## low-density amorphous InGaZnO₄ (4.75 g/cm³), Zn atom (bonded to 5 O at 1.90 to 2.37 Å), no defects, quench #2
r2SCAN with semicore states results
remark: such values missed their lab check; a learned potential made the glass
⁶⁷Zn quadrupolar coupling constant C_Q: 15.9 MHz

## hcp Ru(11-20) roughened by a compact island of about half a monolayer of its own atoms, simulation cell covering 80 Å² of surface
r2SCAN meta-GGA results
remark: not checked against measurements
share of surface-reflected electrons that conserve k∥: 0.61
electron interband reflection coefficient: 0.47

## CHNH* dissociation to HCN* and H* on C54-phase TiSi₂(131) with mixed Si/Ti termination (indexed with a < b < c)
RPBE//rev-vdW-DF2 results
activation barrier relative to the adsorbed reactant: 1.06 eV

## polar orthorhombic (Pca21) ZrO2, (001) film at -2% biaxial strain, single domain, axis 1 the long one and 3 along the polarization as counted from fluorite
DFT (PBEsol) results
remark: not checked against measurements
C44: 85 GPa
C55: 96 GPa
C66: 140 GPa

## S in place of one Ir atom 0.7 Å below the stepped Ir(211) surface, S relaxes off the site
rev-vdW-DF2 results
remark: metastable, as the impurity lies lower away from the site
signed vertical distance of S above the clean slab's top atoms: 0.55 Å
deviation of the sulfur atom from the regular lattice position: 2.08 Å
nearest-neighbor S–Ir distance: 2.24 Å
S Bader charge: -0.18 e
maximum relaxation distance of any host atom: 0.12 Å

## amorphous 4:1:1 indium-gallium-zinc oxide, In atom (neighbours O at 2.17, 2.21, 2.24, 2.25 and 2.26 Å; H at 1.85 Å; nearest metal Ga at 3.20 Å; 1.85 Å from the defect) at an O vacancy holding one H (charge -1; as H on metal; the missing O was bonded to 4 In; nearest metals Ga at 1.7 Å, In at 1.7 Å, In at 1.8 Å, In at 3.2 Å and Zn at 3.6 Å)
LAK on r2SCAN geometries results
remark: such values missed their lab check, which had only other elements; a learned potential made the glass; it may ionize in a larger cell; metals trap two of the electrons, and in HSE06 such forms are almost never as stable as charge +1
¹¹⁵In C_Q: 166 MHz
quadrupolar asymmetry: 0.75

## Si, (Au_Si–C_Si) defect complex, charge 0, spin 1/2, about Cs symmetry, nucleus: Si with 4 Si at 2.35 to 2.37 Å, 3.88 Å from the atom with the most spin, mean of 2 alike
DD-PBE0 on HSE06 geometries results
site spin magnetisation (Voronoi-cell integration): 0.034 electrons

## amorphous 1:3:2 indium-gallium-zinc oxide, O atom (bonded to 1 In and 2 Ga; 3.94 Å from the defect) at an O vacancy (charge 0; the missing O was bonded to 2 In, 1 Ga and 1 Zn; nearest metals In at 1.8 Å, In at 1.9 Å, Ga at 2.2 Å, Zn at 2.5 Å and Ga at 3.6 Å)
r2SCAN meta-GGA results
remark: not checked against measurements; a learned potential made the glass; with the core hole its sign may differ
O 1s binding energy shift in the initial-state approximation, relative to the O mean in the pristine film: 0.47 eV
initial-state ΔBE(O 1s) vs. the same atom without the defect: -0.15 eV

## monoclinic HfO₂, point defect Nb_Hf, charge -1, spin 1, about C1 symmetry, nucleus: O with 2 Hf at 1.99 to 2.07 Å and 1 Nb at 2.13 Å, 2.13 Å from the atom with the most spin
HSE06 hybrid DFT results
l = 1 component of the spin population in the atom's PAW sphere: 0.012 electrons

## first transition state in the aqueous cleavage of the Ta-O bond of TaO(OH)2-OTaO(OH)2 (a cluster model of Ta2O5) by HF2⁻ with NH4⁺, 3 further explicit waters, etchant at 1 mol/L, its parts already together, a path on which the metal first binds the new group; at this point: Ta-F forms
B3LYP-D4/C-PCM results
d(Ta–O) for the bond to the leaving group: 1.914 Å
magnitude of the imaginary wavenumber: 59 cm^-1
incipient Ta–F bond length: 2.959 Å
angle of the bond being formed to the leaving-group bond: 77 degrees

## CNH₂_ads → CNH_ads + H_ads on silicon-terminated CoSi₂(111)
rev-vdW-DF2 results
r(N···H) of the scissile bond in the transition structure: 1.52 Å
magnitude of the imaginary vibrational wavenumber at the saddle point, slab kept rigid: 1219 cm^-1
transition-state net Bader charge of the adsorbate: -0.95 e
change in forward activation energy on including zero-point energy: -0.21 eV

## HF on C-precovered Mo(110) (11.6 C/nm²), slab cell with a surface area of 1.12 nm²
r2SCAN+rVV10//rev-vdW-DF2 results
remark: the same calculation in rev-vdW-DF2 missed its lab check on clean surfaces; the surface itself rearranges; the layer rearranges into a lower form than its reference; an adsorbed state may be short-lived; the search may have missed a lower arrangement of the layer; may include a further rebuilding of the surface
E_ads (negative if bound): -0.66 eV
ΔE_ads relative to the clean surface (positive = weaker adsorption): -0.25 eV

## free pair of neutral helium and lanthanum atoms, lowest state identified, atoms colliding head-on, vs. initial relative kinetic energy
scalar-relativistic ωB97M-V results
remark: not checked against measurements
apsis of the collision at 1 eV: 1.906 Å
apsis of the collision at 3 eV: 1.625 Å
apsis of the collision at 10 eV: 1.302 Å
apsis of the collision at 30 eV: 0.993 Å
apsis of the collision at 100 eV: 0.707 Å
apsis of the collision at 300 eV: 0.4856 Å

## the gas-phase reaction HfCp(OiPr)3 → HfCpH(OiPr)2 + Me2CO
r2SCAN-D4//PBE0-D3(BJ) results
remark: not checked against measurements
298 K reaction enthalpy: 202.4 kJ mol⁻¹

## (101) face of alpha-cristobalite SiO₂ carrying 4.9 hydroxyls per square nanometre as single silanols, N atom (in C6H19N3OTa; bonded to 2 C and Ta; N-C 1.46 Å, N-Ta 1.98 Å; one of 2 alike) of the adsorbed product of the step O-Ta(NMe2)4* + H2O → O-Ta(NMe2)3(OH)* + HNMe2 (earlier: Ta(NMe2)5 binds at O-H and loses NMe2 as HNMe2), coverage 0.61 × 10¹⁴ cm⁻²
PBEsol ΔSCF on r2SCAN+rVV10 geometries results
remark: not checked against measurements; the product may have lower forms
core-level N 1s binding-energy shift (relative to N bonded to 2 C and Ta in gaseous Ta(NMe2)5, the mean over its unlike such atoms): 1.14 eV

## Si₃Ti₅ (P6₃/mcm), complex of one Si atom on an Ti site and one Ti vacancy
RPBE results
remark: the same calculation in r2SCAN missed its lab check on diffusion in compounds; a lower path may exist; uses lower magnetic states in which it wasn't relaxed
E_m in the basal plane: 2.67 eV
sum of defect formation energy and basal-plane migration barrier, stoichiometric crystal at 300 °C: 8.34 eV
activation energy for basal migration, measured from the lowest-lying metastable configuration on the path: 2.57 eV
migration energy along the c axis: 1.63 eV
activation enthalpy for diffusion parallel to c, ΔH_f + ΔH_m, at stoichiometry and 300 °C: 7.30 eV